Compound; Symmetry; System; Functional; Remark; Result
Ge at the Σ13 (510)[001] symmetric tilt grain boundary in bcc Mo; -; most stable interstitial site, one solute atom per 0.76 nm²; DFT-r2SCAN; this method missed its lab check; energy change on moving the solute from a substitutional site in bulk Mo to the segregation site -0.67 eV
orthorhombic TiSi₂; Cmcm, orthorhombic; Cr_Si center, the lowest of the inequivalent sites; optB86b-vdW on r2SCAN geometries; not checked against measurements; solution energy of Cr relative to bulk Cr and bulk Si 1.28 eV
wurtzite AlN co-doped with Sr (25% of cation sites) and Ge (25% of cation sites); -; stress-free, one quasi-random Al24Sr12Ge12N48 cell; DFT-r2SCAN; -; "static dielectric constant in the c-plane, strain-clamped 11.06; static dielectric tensor component ε_33 at fixed strain 13.23"
amorphous gallium-zinc oxide (1:2 Ga:Zn); -; "O atom (bonded to 1 Ga and 3 Zn; 3.96 Å from the defect) at interstitial H (charge -1; as a hydroxyl; nearest metals Zn at 2.2 Å, Zn at 2.4 Å, Zn at 2.4 Å, Zn at 2.5 Å and Zn at 2.6 Å)"; LAK on r2SCAN geometries; "such values missed their lab check; a learned potential made the glass; metals trap two of the electrons, and in HSE06 such forms are almost never as stable as charge +1; includes a lasting rearrangement of the glass"; oxygen-17 quadrupolar coupling C_Q 2.16 MHz
reaction Ru(cymene)(chd)* → Ru(chd)* + cymene* on Ru(10-15) precovered with 5.9 CO per nm²; -; 1.69 nm² cell, chd: 1,3-cyclohexadiene, cymene: p-cymene; harmonic transition-state theory on rev-vdW-DF2; "this method missed its lab check on clean surfaces' barriers; the barrier may be too high, as the path starts above the reactants' lowest state; any barrier to entering the layer is left out; only an estimate, as no saddle converged; may be too fast, as any rise to the separated fragments isn't counted"; log10 of the reactive sticking probability at 300 °C, assuming no blocking by the layer 0.0
sinoite (Si₂N₂O); -; P_Si-B_Si, charge -1, spin 1/2, about C1 symmetry, nucleus: Si with 1 O at 1.63 Å and 3 N at 1.71 to 1.74 Å, 3.16 Å from the atom with the most spin; DD-PBE0 on HSE06 geometries; "this charge is never the stable one; the isotropic part lacks core polarization"; "isotropic part of the ²⁹Si hyperfine tensor -58.8 MHz; anisotropic ²⁹Si hyperfine constant b (A∥ = a + 2b) -3.56 MHz"
reaction [Pd(C₂O₄)(H₂O)₂] + C₂O₄²⁻ ⇌ [Pd(C₂O₄)₂]²⁻ + 2 H₂O in aqueous solution; -; ligand, in any protonation state: oxalate; r2SCAN-D4/SMD//B3LYP-D4 with 12 explicit outer waters; "the same calculation in ωB97M-V/SMD missed its lab check; the method's mean absolute error on like measurements is 2.9 log units"; log10 of the stability constant at 25 °C 4.4
monoclinic HfO₂; P2₁/c, monoclinic; Cr_Hf center, charge -1, 3 unpaired electrons, no free-carrier scattering, 1e20 defects/cm³, 300 K, relaxation-time approximation; PBEsol (partly with r2SCAN force constants) + T-matrix and Boltzmann transport; "the same calculation in r2SCAN missed its lab check on dopants that give free carriers; the defect's scattering is probably a little low; leaves out scattering by the defect's spin or reorientation; the host's anharmonic force constants fit less well than usual"; "cut-off frequency below which phonon modes account for 50% of the lattice heat conduction 2.2 THz; phonon MFP at 50% thermal conductivity accumulation 43 nm"
the reactant complex of the gas-phase protolysis Zn(C2H5)2 + (CH3)3CNH2 → Zn((CH3)3CNH)(C2H5) + C2H6; -; singlet; ωB97X-D3(BJ); -; "distance between the Zn and C atoms whose bond is broken in the reaction 1.99 Å; bond order (Mayer) of the Zn–C bond broken on going from reactants to products 0.95; distance between the H and N atoms whose bond is broken in the reaction 1.02 Å; bond order (Mayer) of the H–N bond broken on going from reactants to products 0.95; Zn–N distance (bond formed in the reaction) 2.28 Å; Mayer bond order of the Zn–N bond formed in the reaction 0.23"
amorphous In-Ga-Zn oxide (In:Ga:Zn = 1:1:2); -; "Zn atom (bonded to 4 O; 2.59 Å from the defect) at interstitial H (charge -1; as H on metal; nearest metals Zn at 1.7 Å, Ga at 1.7 Å, Zn at 2.6 Å, Ga at 3.2 Å and In at 3.3 Å)"; DFT-r2SCAN; "such values missed their lab check; a learned potential made the glass; usually not the lowest form at this charge; includes a lasting rearrangement of the glass"; "⁶⁷Zn quadrupole coupling constant (C_Q) 23.1 MHz; η (EFG) 0.14"
bilayer of ZrSSe (S-Zr-Se from the bottom) in AbC AcB stacking; -; sites lettered from the bottom, anions in capitals; r2SCAN+rVV10; -; "d_int (distance between the layers' facing atomic planes) 3.120 Å; interlayer shear phonon frequency with the layers treated as rigid 14.5 cm^-1; rigid-layer breathing mode frequency 33.4 cm^-1"
4H-SiC; -; Si_C-F_C, 4H polytype, charge -1, C1 symmetry, atom: the defect's F, with 1 Si as neighbours; DFT-r2SCAN; the structure may be metastable in r2SCAN; "highest local vibrational mode (LVM) frequency with only this atom allowed to move 710 cm^-1; Einstein-oscillator wavenumber ν̃_E for one atom vibrating along its second-stiffest axis in an otherwise rigid lattice 244 cm^-1; single-atom vibrational frequency in the softest direction with all other atoms frozen 173 cm^-1"
4H-SiC (P63mc) with S on 1.56% of the Si sites (7.6×10²⁰ cm⁻³); -; periodic array of neutral dopants, site beside 4 C (hexagonal), at the undoped r2SCAN lattice, site symmetry m, no spin-orbit coupling; DFT-r2SCAN; "not checked against measurements; another form is close in energy, and other methods may prefer it"; "shift on doping of the fourth-lowest level into which the conduction band edge splits 0.067 eV; relative spectral weight of the fourth-lowest level of the split CB edge 18 %"
gas-phase dissociative ionization e⁻ + CrCp(OH) → Cr(OH)⁺ + Cp + 2 e⁻; -; -; PBE0-D3(BJ)//ωB97X-D3(BJ); not checked against measurements; thermodynamic energy threshold E_thr at 0 K 10.84 eV
gas-phase abstraction Rh(CH3NC(CH3)NCH3)(CO)₂ + Cl → Rh(CH₃NC(CH₂)NCH₃)(CO)₂ + HCl; -; Me-amd: N,N'-dimethylacetamidinate; ωB97M-V//ωB97X-D3(BJ); -; "ratio of the Eckart tunneling-corrected to the uncorrected rate constant for the highest TS at 100 °C 1; ratio of the Eckart tunneling-corrected to the uncorrected rate constant for the highest TS at 200 °C 1; ratio of the Eckart tunneling-corrected to the uncorrected rate constant for the highest TS at 300 °C 1; ratio of the Eckart tunneling-corrected to the uncorrected rate constant for the highest TS at 400 °C 1"
wurtzite AlN; P63mc; Sc on Al's site next to interstitial N, charge -3; DFT-r2SCAN; such values missed their lab check, which had only other elements; defect-induced change in the 2p binding energy of one aluminum atom 4.7 Å from the center of the defect (initial-state model, relative to the perfect crystal) -2.01 eV